First-principles data

formula; space group; method; remark; result
rhombohedral NiMnCl6; #148; DFT-r2SCAN; -; "maximum on-site magnetic moment 3.02 Bohr magnetons; μ0M 0.36 T; energy gain of the FM state over the most stable alternative spin configuration 2 meV per magnetic atom"
monoclinic CoMnP2O7; #5; DFT-r2SCAN; -; "maximum on-site magnetic moment 4.21 Bohr magnetons; μ0M 0.00 T; energy gain of the FM state over the most stable alternative spin configuration -5 meV per magnetic atom"
Fe5Co3; P4/mbm; DFT-r2SCAN; -; "maximum on-site magnetic moment 3.04 Bohr magnetons; μ0M 2.45 T; magnitude of the spin polarisation of the Fermi-level density of states 3 %; energy gain of the FM state over the most stable alternative spin configuration 107 meV per magnetic atom"
tetragonal U2Co2Al; #127; DFT-r2SCAN; -; "maximum on-site magnetic moment 1.59 Bohr magnetons; μ0M 0.42 T; magnitude of the spin polarisation of the Fermi-level density of states 11 %"
tetragonal VMnFe3Al3; #129; DFT-r2SCAN; the magnetic order is undecided; "maximum on-site magnetic moment 2.76 Bohr magnetons; μ0M 0.32 T; magnitude of the spin polarisation of the Fermi-level density of states 35 %; energy gain of the FM state over the most stable alternative spin configuration 1 meV per magnetic atom"
tetragonal SrTcAsF; #129; DFT-r2SCAN; the magnetic order is undecided; "maximum on-site magnetic moment 0.71 Bohr magnetons; μ0M 0.12 T; magnitude of the spin polarisation of the Fermi-level density of states 14 %; energy gain of the FM state over the most stable alternative spin configuration 0.0 meV per magnetic atom"
tetragonal CsW2Cl7; #131; r²SCAN+U; -; "maximum on-site magnetic moment 1.93 Bohr magnetons; μ0M 0.00 T; energy gain of the FM state over the most stable alternative spin configuration -48.4 meV per magnetic atom"
cubic Ti2TcNi; #225; DFT-r2SCAN; -; "maximum on-site magnetic moment 0.41 Bohr magnetons; μ0M 0.00 T; magnitude of the spin polarisation of the Fermi-level density of states 0.0 %; energy gain of the FM state over the most stable alternative spin configuration -5 meV per magnetic atom"